When Ge on Si's site next to interstitial N in diamond cubic Si [Fd-3m] (charge 0, spin 1/2, about Cs symmetry, nucleus: Si with 1 N at 1.73 Å and 3 Si at 2.29 to 2.66 Å, with the most spin) is calculated with DFT-HSE06, the net spin on the atom (in its Voronoi cell) is 0.431 electrons, the net s spin on the atom (in its PAW sphere) is 0.021 electrons, the net p spin on the atom (in its PAW sphere) is 0.149 electrons and the net d spin on the atom (in its PAW sphere) is 0.002 electrons.